DFT results

## NaPd7 (space group P6_3/mmc, hexagonal)
r2SCAN results
modulus of rigidity: 51 GPa
Young's modulus E: 137 GPa

## Hf2Ti2C3 (space group C2/m, monoclinic)
r2SCAN results
modulus of rigidity: 140 GPa
Young's modulus E: 339 GPa

## Nb2Ni5Pd (space group P2_1/m, monoclinic)
r2SCAN results
modulus of rigidity: 78 GPa
Young's modulus E: 211 GPa

## Zr19TiSnSb12N3 (space group Cm)
r2SCAN results
modulus of rigidity: 52 GPa
Young's modulus E: 135 GPa

## Hf7Mo9Si8 (space group Pm)
r2SCAN results
modulus of rigidity: 111 GPa
Young's modulus E: 281 GPa

## CdIn2GeN4 (space group P-42m, tetragonal)
r2SCAN+rVV10 results
modulus of rigidity: 61 GPa
Young's modulus E: 162 GPa

## Rb4Hf3Te8 (space group R-3m, rhombohedral)
r2SCAN+rVV10 results
modulus of rigidity: 20 GPa
Young's modulus E: 49 GPa

## CsPt2In3 (space group P4/nmm)
r2SCAN+rVV10 results
modulus of rigidity: 18 GPa
Young's modulus E: 46 GPa

## LiTa2N3 (space group P63/mcm)
r2SCAN results
modulus of rigidity: 184 GPa
Young's modulus E: 445 GPa

## Li8Sr3Ca3Si4N12 (space group P2, monoclinic)
r2SCAN results
modulus of rigidity: 71 GPa
Young's modulus E: 172 GPa

## ZnBeO2 (space group I-42d, tetragonal)
r2SCAN results
modulus of rigidity: 89 GPa
Young's modulus E: 229 GPa

## YbNiGe (space group Pnma, orthorhombic)
r2SCAN results
modulus of rigidity: 49 GPa
Young's modulus E: 127 GPa

## ordered ReGa0.5Al0.5 (space group P4mm, tetragonal)
r2SCAN results
modulus of rigidity: 151 GPa
Young's modulus E: 375 GPa

## Sc2Pt5Al (space group Pbam, orthorhombic)
r2SCAN results
modulus of rigidity: 43 GPa
Young's modulus E: 120 GPa

## Mo2Zn2C (space group P-3m1)
r2SCAN+rVV10 results
modulus of rigidity: 85 GPa
Young's modulus E: 217 GPa

## FeRuAl2 (space group Fm-3m)
r2SCAN results
modulus of rigidity: 73 GPa
Young's modulus E: 192 GPa